Calculations on ZnAlSbTe [Cm] with WC yield a V/N of 29.4 Å³/atom.
Calculations on orthorhombic Ca2MgS3 [Immm, No. 71] with GGA-PBEsol yield a strong-absorption onset (α = 10 μm⁻¹) of 3.532 eV, a reflectance (589 nm) of 19.41 %, an index of refraction n for 589 nm light of 2.575, a k at 589 nm of 0.000, an index of refraction n for 193 nm light of 2.387 and a k at 193 nm of 1.860.
Calculations on the (11-20) surface of YH2Cl [P6/mmm] (11.4 Å film) with r²SCAN yield a slab thickness between the outermost nuclei of 10.33 Å and a separation of the closest pair of atoms of 2.065 Å.
Calculations on Cd2Si2P3As [C2] with M11-L yield an orientationally averaged effective hole mass (harmonic average) of 0.312 m_e.
Calculations on Ca2ZrO4 [Pbam] with GGA-PBEsol (remark: without LO-TO splitting) yield an ω_max(Γ) of 640 1/cm.
With LDA, we obtain for the (100) surface of CdHg4SSe4 [I-4m2] (8.6 Å film) a CBM depth below vacuum of 4.86 eV.
Calculations on Ba3FeNb2O9 [P-3m1] with GGA-PBEsol yield a crystallographic density Dx of 6.609 g/cc, an average nearest-neighbor distance of 2.160 Å, a lattice parameter a of 5.734 Å, a unit cell dimension c of 7.038 Å and an average nearest-neighbor distance around Nb (CN = 6) of 2.005 Å.
With OFR2, we obtain for tetragonal WIr2In (110) [P4/mmm, No. 123] (film 16.1 angstroms in thickness) an electron work function of 4.57 eV.
With GGA-PBEsol, we obtain for trigonal Zr6MnS2 [P31m, No. 157] a lattice parameter a of 7.283 Å and a unit cell dimension c of 3.475 Å.
With r²SCAN, we obtain for the (100) surface of Zr3Ga7 [C2/m] (15.0 Å film) an electron work function of 3.95 eV.
With PET-OMat-S (machine-learned potential), we obtain for hexagonal Ru7Rh5 [P-6m2, No. 187] a single-crystal elastic constant C44 of 100.9 GPa and a Poisson's ratio (Voigt–Reuss–Hill average) of 0.290.
With LDA, we obtain for the F_i[0] defect in trigonal CsScHgF6 [P312, No. 149] (periodic cell with 27 atoms) a calculated widest DOS gap near the Fermi level EF of 3.318 eV and a calculated energy gap between occupied and unoccupied states of 0.000 eV.